{"compound": "Hf2GeSiAs2", "space_group": "P-4m2", "system": "(001) surface", "method": "r²SCAN", "surface energy [J/m2]": 0.83}
{"compound": "Al2Ag6Ni", "space_group": "I4/mmm, no. 139", "system": "(107) face, treated as non-magnetic", "method": "r²SCAN", "surface energy [J/m2]": 1.12}
{"compound": "TaHfRhMg2O8", "space_group": "C2, no. 5", "system": "(31-1) face", "method": "r²SCAN", "remark": "may be polar", "surface energy [J/m2]": 1.16}
{"compound": "neodymium pyrogermanate", "space_group": "Fd-3m, no. 227", "system": "(331) face", "method": "r²SCAN", "remark": "may be polar", "surface energy [J/m2]": 1.22}
{"compound": "Hf3NiPt2", "space_group": "Pnma", "system": "(110) surface, no spin", "method": "r²SCAN", "surface energy [J/m2]": 2.00}
{"compound": "CsPaP2", "space_group": "R-3m", "system": "(10-17) surface", "method": "r²SCAN+rVV10", "surface energy [J/m2]": 0.65}
{"compound": "PdYSb", "space_group": "P63mc, no. 186", "system": "(0001) face", "method": "r²SCAN+rVV10", "surface energy [J/m2]": 1.54}
{"compound": "Ca3Ga2Te2O12", "space_group": "P1", "system": "(01-1) surface", "method": "r²SCAN", "surface energy [J/m2]": 1.03}
{"compound": "SnAg3Ge4P6", "space_group": "I-42m, no. 121", "system": "(301) face", "method": "r²SCAN", "remark": "perhaps lowered by a distortion", "surface energy [J/m2]": 0.84}
{"compound": "K2SbOF5", "space_group": "P4nc, no. 104", "system": "(110) face", "method": "r²SCAN+rVV10", "remark": "perhaps lowered by a distortion", "surface energy [J/m2]": 0.19}
{"compound": "Be3CdS4", "space_group": "P21, no. 4", "system": "(401) face", "method": "r²SCAN+rVV10", "surface energy [J/m2]": 0.68}
{"compound": "SrCa2CuZn2Si3", "space_group": "Cmcm", "system": "(112) surface", "method": "LDA", "surface energy [J/m2]": 1.14}
{"compound": "Mo3Ta4Te14", "space_group": "P-62c, no. 190", "system": "(0001) face", "method": "r²SCAN+rVV10", "surface energy [J/m2]": 0.16}
{"compound": "LaTiGe3", "space_group": "P63/mmc", "system": "(11-20) surface", "method": "r²SCAN", "surface energy [J/m2]": 1.23}
{"compound": "holmium digallide", "space_group": "Imma, no. 74", "system": "(011) face", "method": "r²SCAN", "surface energy [J/m2]": 1.12}
{"compound": "TaSc2CO2", "space_group": "P63/mmc, no. 194", "system": "(0001) face", "method": "r²SCAN", "surface energy [J/m2]": 1.31}